DFT results

Ba3RuO7 (space group P4/mbm), (001) surface, ending in half a plane of O over BaRuO2 and, on the other side, ending in half a plane of O over Ba2O by r²SCAN => mean surface energy 0.56 J/m², mean tensile surface stress averaged over directions 0.4 N/m